Calculated properties

Task: estimate the r²SCAN+rVV10 result for a C atom (in a molecule with no bond to the surface; bonded to 3 H and C; one of 3 alike) of intact adsorbed tBuOH on α-cristobalite SiO2(101) slab with single (Q3) silanols at a coverage of 4.9 nm⁻² (adsorption density 0.61 nm⁻²).
Answer: bond distance R(C–H) 1.09 Å, d_C-C 1.52 Å and height relative to the topmost heavy atom of the surface before adsorption 3.0 Å

Q: What does r²SCAN+rVV10 give for a C atom (bonded to 3 H and Al; one of 2 alike) of intact adsorbed AlMe2(OiPr) on NH-terminated TiN(111) (1 ML of NH on the sites of the next N layer) (adsorption density 1.08 nm⁻²) (remark: an idealized termination)?
A: The bond distance R(C–H) is 1.10 Å, the bond distance R(C–Al) is 2.00 Å and the height relative to the topmost heavy atom of the surface before adsorption is 3.0 Å.

Task: estimate the r²SCAN+rVV10 result for a C atom (bonded to 3 H and C) of intact adsorbed HNEtMe on hydroxylated m-HfO2(-111) with terminal and bridging OH coverages of 2.3 and 2.3 nm⁻² (adsorption density 0.76 nm⁻²).
Answer: bond distance R(C–H) 1.09 Å, d_C-C 1.51 Å and height relative to the topmost heavy atom of the surface before adsorption 1.9 Å

Q: What does r²SCAN+rVV10 give for a C atom (bonded to H and 2 N) of intact adsorbed imidazole on hydroxylated (-111) surface of monoclinic ZrO2 with 4.5 bridging OH groups per nm² (adsorption density 0.75 nm⁻²)?
A: The bond distance R(C–H) is 1.08 Å, the minimum C–N bond length is 1.32 Å, the longest C–N bond length is 1.35 Å and the height relative to the topmost heavy atom of the surface before adsorption is 1.6 Å.